substitutional P on an In site near the Al2O3/InP(001) interface with In-terminated InP, d = 0.4 Å from interface 1 on the InP side, upper InP (001) face with cation termination contacting Al2O3, 3×O + 2×P coordination / r²SCAN (remark: one site in one model; shallow levels aren't counted; includes a wider rearrangement of the stack; a charge may be bound only by the small cell) / equilibrium trap charge state with the Fermi level at Ev of InP: 2 e / thermodynamically stable charge state at EF = E_CBM in InP: 0.00 e